DFT results

Calculations on the reaction Al(hfac)2* + F* → Al vacancy + AlF(hfac)2(g) at a top Al atom (originally bonded to 5 F) on α-AlF3(11-20) (1.39 nm² cell) with ωB97M-V//r²SCAN+rVV10 (remark: not checked against measurements; a state may be metastable) yield an energy cost of releasing the etch product from the surface into the gas phase of 4.90 eV.
With scalar-relativistic Hartree-Fock, we obtain for an isolated pair of neutral Li and Ni atoms (lowest electronic state found, relative to the separate atoms) (remark: not checked against measurements) an E$_{int}$ at R = 0.7 Å of 63.36 eV, an E$_{int}$ at R = 0.8 Å of 38.54 eV, an E$_{int}$ at R = 0.9 Å of 24.38 eV, an E$_{int}$ at R = 1 Å of 16.26 eV, an E$_{int}$ at R = 1.1 Å of 11.53 eV and an E$_{int}$ at R = 1.2 Å of 8.654 eV.
With r²SCAN+rVV10//rev-vdW-DF2, we obtain for an adlayer of atomic O on Hf/N-terminated HfN(100) (1.03 nm² cell) (remark: not checked against measurements; the surface itself rearranges; at best metastable in rev-vdW-DF2; the program warned about an electronic state; may be far too high, as forms that rebuild the surface were set aside) a ΔE$_f$ per adsorbate at 5.8 nm^-2 vs. O$_2$(g), mean of -4.10 eV and a ΔE$_f$ per adsorbate at 6.8 nm^-2 vs. O$_2$(g), mean of -3.90 eV.
Calculations on vacancy-assisted W migration in tantalum mononitride (TaN) (space group P-6m2) (Ta-site substitutional–vacancy pair, vacancy also on the Ta site) with r2SCAN meta-GGA (remark: not checked against measurements) yield an impurity–vacancy binding energy (positive if attractive) of 0.30 eV.
With HSE06 hybrid DFT, we obtain for the Σ = 17 [001](530) symmetrical tilt boundary in NaCl-type MgO (remark: not checked against measurements; a lower structure may exist) a W$_{sep}$ (work of separation) of 1.30 J m-2.
With r²SCAN-D4//rev-vdW-DF2, we obtain for AsF$_5$(s) (crystalline molecular solid, P63/mmc symmetry, primitive-cell Z = 2) (remark: the same calculation in rev-vdW-DF2 missed its lab check on differences between like compounds) a static sublimation energy without vibrational contributions of 40.6 kJ/mol, an enthalpy change on sublimation at 298 K of 35.6 kJ/mol and a D4 contribution to ΔE$_{sub}$ (static) of 18.6 kJ/mol.
Calculations on the transition state of the gas-phase protolysis IrCp(CO)2 + N2H4 → Ir(NH2NH)(CO)2 + CpH (singlet reaction channel) with ωB97X-D3(BJ) yield a r(Ir–C) for the bond being broken of 2.39 Å, a Mayer bond order of the breaking Ir–C bond of 0.67, a r(H–N) for the bond being broken of 1.68 Å, a Mayer bond order of the breaking H–N bond of 0.16, an Ir-N distance (forming bond) of 2.06 Å and a forming-bond Ir-N Mayer BO of 0.70.
Calculations on Si-doped monoclinic ZrO$_2$ (space group P21/c), 6.25% of cation sites, with the dopants filling adjacent cation planes one after another normal to the b axis of the polar phase (no external stress, supercell composition Zr$_{30}$Si$_2$O$_{64}$) with HSE06 hybrid DFT yield a mean static dielectric constant at fixed strain of 18.6, a minimum principal value of the static relative permittivity tensor at fixed strain of 15.9, a second-largest principal static permittivity at constant strain of 18.9 and a greatest principal value of the static relative permittivity tensor at zero strain change of 21.0.
Calculations on initially bare amorphous InGaZnO4, after replacing 6.0 O per nm² by S (1.16 nm² cell) with r²SCAN+rVV10 (remark: a rebuilt layer, which a real surface needn't reach; one patch of a glass that a learned potential made) yield a mean Bader charge (added S bonded to 1 Ga and 2 In) of -0.92 e, a mean S-In bond length (added S bonded to 1 Ga and 2 In) of 2.614 Å and a mean S-Ga bond length (added S bonded to 1 Ga and 2 In) of 2.255 Å.
Calculations on a pair made of an Al substitutional on Ga and interstitial F (Al$_\text{Ga}$–F$_\text{i}$) in wurtzite gallium(III) nitride (charge -1, atom: Al with 1 F at 1.81 Å and 4 N at 1.95 to 1.97 Å, part of the defect) with r²SCAN ΔSCF (remark: such values missed their lab check, which had only other elements) yield a ΔE$_B$(Al 2p) relative to Al_Ga (q = 0) of -0.25 eV, an Al 2p initial-state CLS vs. Al_Ga (q = 0) of -0.27 eV and a final-state component of the Al 2p CLS (vs. Al_Ga with q = 0) of 0.02 eV.
With r²SCAN+rVV10//rev-vdW-DF2, we obtain for CHC* → CH* + C* on Al/Ir-terminated IrAl(110) (remark: not checked against measurements) a reaction energy with each species adsorbed separately of 1.05 eV.
Calculations on gaseous GaMe3(PMe3) (name: trimethyl(trimethylphosphine)gallium) with ωB97M-V//ωB97X-D3(BJ) (remark: not checked against measurements) yield an IP_vert of 8.60 eV and an adiabatic ionisation potential (AIP) of 7.49 eV.
Calculations on Mn solute atom at an Al lattice site near the I2 SF on (0001) of aluminum nitride (AlN) (space group P6$_3$mc) (in the q = -1 charge state) with r2SCAN meta-GGA yield a Bader charge of Mn at the site nearest the fault plane of 1.27 e, a d$_{NN}$(Mn), site closest to fault plane of 2.046 Å, a Bader charge on Mn in the bulk-like region far from the fault of 1.29 e and a nearest-neighbor distance of Mn far from the fault of 2.054 Å.
Calculations on the reaction Ru(chd)(CO)3 → Ru(chd)(CO)2* + CO* (Ru(chd)(CO)3 = tricarbonyl(1,3-cyclohexadiene)ruthenium) on bare Cu(111) (0.88 nm² cell) with rev-vdW-DF2//r²SCAN+rVV10 (remark: r2SCAN+rVV10 missed its lab check on barriers; a lower, reacted state exists) yield an activation barrier relative to the adsorbed state of 0.17 eV.
Calculations on a random hcp Ru0.917Ta0.083 alloy with r2SCAN meta-GGA yield an a-axis length of 2.725 Å, a lattice constant c of 4.307 Å, an average bond length between ruthenium atoms of 2.691 Å, a mean first-neighbor Ru-Ta distance of 2.719 Å and an average bond length between tantalum atoms of 2.856 Å.
Calculations on a vacancy of O in monoclinic HfO2 (space group P21/c) (on the O site with 3 Hf neighbours at a mean 2.08 Å, net spin 1 μB at charge +1 and 0 μB at charge 0, in a metastable form at charge 0) with HISS + one-dimensional multiphonon theory with HSE06 coupling (remark: other routes probably dominate; such values missed their lab check badly, and real capture can be far faster) yield a direct multiphonon electron capture cross-section at room temperature, charge state +1 of 1.5e-17 cm².
With PBE0-D3(BJ)//ωB97X-D3(BJ), we obtain for gaseous RhMe(CO)4 (name: tetracarbonyl(methyl)rhodium) (remark: not checked against measurements) an IP_vert of 8.77 eV and an adiabatic ionisation potential (AIP) of 7.84 eV.
Calculations on solid Cu2(iPr-guan)2 (C2221 molecular crystal, primitive cell of 2 formula units) with PBE0-D4//rev-vdW-DF2 (remark: the same calculation in rev-vdW-DF2 missed its lab check on differences between like compounds; melting and decomposition are ignored; this method overstates metal-organics' vapor pressures, on average over tenfold) yield a decadic logarithm of the saturation pressure p$_{sat}$ in Pa at 25 °C of -1.6, a decadic logarithm of the saturation pressure p$_{sat}$ in Pa at 100 °C of 2.3, a decadic logarithm of the saturation pressure p$_{sat}$ in Pa at 150 °C of 4.0, a decadic logarithm of the saturation pressure p$_{sat}$ in Pa at 200 °C of 5.4 and a T$_{sub}$ at a vapor pressure of 1 Torr of 370 K.
With optB88-vdW//rev-vdW-DF2, we obtain for a (011) slab of titanium monosilicide (TiSi) (space group Pnma) (outer planes as cut: Ti2/Ti2/Si2/Si2 at depths of 0.0/0.7/1.5/2.1 Å, axes: 6.5 × 3.6 × 5.0 Å) (remark: not checked against measurements) an E$_{vac}$ − E$_F$ of 3.94 eV.
Calculations on the Σ15 (5-12)[11-2] symmetric tilt grain boundary in CsCl-type RuAl with PBEsol + Landauer transport (remark: the same calculation in r2SCAN missed its lab check on pure metals' clean boundaries) yield an areal resistance of 0.909 fΩ m², an electron reflection coefficient R (mean) of 54.8 % and an area-normalised Landauer conductance, G/A of 0.6023 ×10¹⁵ S/m².
Calculations on gaseous Ru(acac)2(CO) (name: bis(acetylacetonato)(carbonyl)ruthenium) with ωB97X-D3(BJ) yield a Ru–O interatomic distance (central atom to ligand) of 2.032 Å, a Ru–C interatomic distance (central atom to ligand) of 1.774 Å, an angle between the Ru–C and Ru–O bonds of 95 deg, a smallest O–Ru–O valence angle of 87 deg and a maximum bond angle θ(O-Ru-O) of 169 deg.
With r²SCAN + SOC, we obtain for ZrRuAs (space group P-62m) (r2SCAN structure) a ρλ along the a axis at constant λ of 35.8 ×10⁻¹⁶ Ω m², a (ρ₀λ)_c, constant mean free path of 8.00 ×10⁻¹⁶ Ω m² and a resistivity times electron mean free path (same λ for all states, from the directional mean of the conductivity) of 16.6 ×10⁻¹⁶ Ω m².
Calculations on the gas-phase dissociative ionization e⁻ + CH2=C=CH2 → CH2C≡CH + H⁺ + 2 e⁻ (parent molecule: allene) with CCSD(T)//ωB97X-D3(BJ) yield a 0 K thermochemical threshold energy of 17.45 eV.
With r²SCAN+rVV10, we obtain for initially bare anatase TiO2(101), after replacing 5.2 O per nm² by 2 Br each (1.16 nm² cell) (remark: a rebuilt layer, which a real surface needn't reach; from a provisional projection) a mean ICOHP of the intact Ti–O back bonds before modification, for surface Ti bonded to 1 Br of the added atoms of -4.20 eV and a post-modification mean ICOHP of surviving back bonds to O at surface Ti bonded to 1 added Br of -4.17 eV.
Calculations on the reaction Hf(NO3)4 → Hf(NO3)4* (between the inhibitors) at a full inhibitor layer of acetylacetone (enol) (bound by Hacac → C5H7O2* + ½ H2; 2.5 per nm²) on clean Ru(0001) surface (surface cell area 1.57 nm²) with optB88-vdW//r²SCAN+rVV10 (remark: not checked against measurements; other bonds change too; the inhibitors move aside, over an unknown barrier) yield a reaction energy to the adsorbed products, relative to the separated reactants of -3.88 eV.
With LAK on r²SCAN geometries, we obtain for a Zn atom (bonded to 4 O; to 3 O without the defect; 3.87 Å from the defect) at an O vacancy holding one H (charge -1; as H on metal; the missing O was bonded to 1 In, 1 Ga and 2 Zn; nearest metals Zn at 1.6 Å, In at 1.6 Å, Zn at 2.1 Å, Zn at 2.4 Å and Ga at 2.9 Å) in non-crystalline In–Ga–Zn oxide with [In]:[Ga]:[Zn] = 1:1:4 (remark: such values missed their lab check; a learned potential made the glass; it may ionize in a larger cell; metals trap two of the electrons, and in HSE06 such forms are almost never as stable as charge +1) a C_Q(⁶⁷Zn) of 31.8 MHz.
Calculations on wurtzite AlN with 8.33% Zn and 8.33% Si on the cation sublattice ((0001) film, in-plane biaxial strain -2%, a single quasi-random Al$_{40}$Zn$_4$Si$_4$N$_{48}$ configuration) with r²SCAN+rVV10 yield a mean net Bader charge of Al of 2.50 e, a mean net Bader charge of Zn of 1.10 e, a mean net Bader charge of Si of 3.16 e and a mean net Bader charge of N of -2.44 e.
Calculations on a Ga atom (bonded to 4 O at 1.85 to 1.89 Å) (the higher in coupling of 2 such) in amorphous In-Ga mixed oxide with a molar In-to-Ga ratio of 1:5 (defect-free quenched configuration #2) with r²SCAN with semicore states (remark: such values missed their lab check; a learned potential made the glass) yield a nuclear quadrupole coupling constant C_Q of ⁷¹Ga of 22.8 MHz.
With r²SCAN on rescaled PBEsol geometries, we obtain for cleavage through a sheet of Sb on Fe sites in the (110) plane of Fe (space group Im-3m) (4.55 Sb per nm² or 1 per 4 primitive cells of the plane, neutral cell, cut between atomic planes 1.97 Å apart) (remark: the same calculation in PBEsol missed its lab check) a change in relaxed cleavage energy per antimony atom (energy of segregation from the crystal to the cleaved surface, negative means embrittlement) of -2.30 eV and a relative change in relaxed work of separation with respect to the pure crystal of -31.2 %.
Calculations on the metal atom (of those within 4 Å) whose 1s level changes most at an O vacancy (charge +2) in non-crystalline In–Ga–Zn oxide with [In]:[Ga]:[Zn] = 2:3:1 with LAK on r²SCAN geometries (remark: such values missed their lab check; a learned potential made the glass; some sites include a lasting rearrangement of the glass) yield a ⁷¹Ga QCC magnitude (C_Q), avg. of 6 sites where the metal is Ga of 19.8 MHz, a magnitude of the weakest ⁷¹Ga NMR quadrupolar coupling C_Q among 6 such Ga sites of 6.2 MHz, a largest magnitude of the ⁷¹Ga quadrupole coupling constant C_Q over 6 sites where the metal is Ga of 28.7 MHz and a 1σ width of the distribution of ⁷¹Ga quadrupolar coupling magnitudes C_Q over 6 sites where that atom is gallium of 8.1 MHz.
With DD-PBE0, we obtain for amorphous indium gallium zinc oxide (In:Ga:Zn = 3:2:1 in atomic ratio) with interstitial oxygen (at a site where it rests at charge 0 as a peroxide ion, with O bonded to Ga at 1.97 Å, Ga at 2.02 Å, Zn at 2.15 Å, and O bonded to In at 2.18 Å, Zn at 2.24 Å) (remark: a learned potential made the glass; not checked against measurements, and a related check on crystals missed; a single hole may be bound too weakly; one site in one model) an effective correlation energy U of -1.14 eV.
Calculations on the reaction O-H* + Ge2H6 → O-GeH2(GeH3)* + H2 on amorphous SiO$_2$ with 4.1 OH/nm² (at a gas pressure of 10 Pa, in a 1.45 nm² simulation cell) with transition-state theory on ωB97M-V//r²SCAN+rVV10 (remark: r2SCAN+rVV10 missed its lab check on sticking probabilities; one patch of a glass that a learned potential made; the slab has a lower form) yield a base-10 logarithm of the per-site net rate in s⁻¹ at 150 °C, assuming no competing reactions of -15.1, a base-10 logarithm of the per-site net rate in s⁻¹ at 250 °C, assuming no competing reactions of -12.3, a base-10 logarithm of the per-site net rate in s⁻¹ at 350 °C, assuming no competing reactions of -10.3 and a base-10 logarithm of the per-site net rate in s⁻¹ at 450 °C, assuming no competing reactions of -8.8.